InGa₃Al₈As₁₂ (No. 8)
functional: PBEsol
mean electron effective mass: 0.08 m_e

Zr₃S₂Se₄ (No. 12)
functional: GLLB-SC
remark: doubtful
mean electron effective mass: 0.55 m_e

Cu₂HfS₃ (No. 12)
functional: PBEsol
mean electron effective mass: 0.79 m_e

BeZn₄S₅ (No. 160)
functional: HISS
mean electron effective mass: 0.23 m_e

SiSbSe₃ (No. 148), 2D form, 2-layer slab
functional: r2SCAN+D3(BJ)-ATM+SOC
mean electron effective mass: 0.17 m_e

RbNaMgO₂ (No. 15)
functional: LDA
mean electron effective mass: 0.34 m_e

Fr₄Na₃AgS₄ (No. 12)
functional: TASK
mean electron effective mass: 0.41 m_e

ordered Cs₀.₅Rb₀.₅MnBr₃ (No. 187)
functional: r2SCAN+rVV10
remark: not the ground state
mean electron effective mass: 1.31 m_e

germanium diiodide (No. 166), 2D form, 1 monolayer
functional: LDA
mean electron effective mass: 0.22 m_e

CaZnS₂ (No. 59)
functional: optB88-vdW+U
mean electron effective mass: 0.49 m_e

IrSbP (No. 14)
functional: r2SCAN
mean electron effective mass: 1.42 m_e

MgIn₂SnO₆ (No. 146)
functional: r2SCAN
mean electron effective mass: 0.24 m_e

Zr₂TiS₄Se₂ (No. 8)
functional: HSE06+D3(BJ)
remark: doubtful
mean electron effective mass: 0.70 m_e

GaB₂P₂Sb (No. 156)
functional: PBEsol
remark: doubtful: the gap is so narrow that the bands may be inverted
mean electron effective mass: 0.32 m_e

Ca₃Y₃P₃Te₂S (No. 8)
functional: r2SCAN
remark: doubtful
mean electron effective mass: 0.33 m_e

ordered Hg₀.₂Zn₀.₃Cd₀.₅S₀.₄Se₀.₆ (No. 8)
functional: r2SCAN
mean electron effective mass: 0.09 m_e